Calculated properties

Calculations on Rh_4 on TiN(111) with the next N plane completely substituted by O (lowest-lying isomer found, unreacted with the support) with PBEsol (remark: the same calculation in r2SCAN+rVV10 missed its lab check; rests on an intact structure that is metastable against reacting with the surface; an idealized termination) yield an Eb = [n E_adatom/slab − E_cluster/slab − (n − 1) E_slab]/n of 0.58 eV, a ΔE for detaching one adatom to infinite separation on the surface of 1.16 eV, a formation energy per metal atom (reference: bulk metal) of 2.81 eV, an average binding energy per atom of the supported cluster, free-atom reference (positive = bound) of 3.87 eV and an energy to split into supported clusters of 2 and 2 atoms of 2.33 eV.
With r2SCAN, we obtain for a magnesium interstitial defect (Mg_i) in c-indium sesquioxide (charge state +2) a 2nd to 4th shortest Mg–In interatomic distance of 2.66 Å and a Mg–In stretching force constant for the 2nd to 4th nearest In atoms of 5.7 eV/Å².
Calculations on RuO4 adsorbed on a full inhibitor layer of acetylacetone (enol) (bound by Hacac → C5H7O2* + ½ H2; 2.7 per nm²), less one molecule per cell, on bare Cu(111) (1.48 nm² cell, gas at 10 Pa) with transition-state theory on r2SCAN+rVV10 (remark: not checked against measurements; the inhibitors move aside, over an unknown barrier; with estimated vibrations) yield a log10 of the fractional coverage of physisorbed or chemisorbed intact molecules in equilibrium with the gas at 250 °C, not counting reactions of 0.0.
Calculations on the gas-phase dissociative electron attachment e⁻ + SiMe3 → SiMe2 + CH3⁻ with PBE0-D3(BJ)//ωB97X-D3(BJ) (remark: not checked against measurements) yield a thermodynamic energy threshold E_thr at 0 K of 2.91 eV.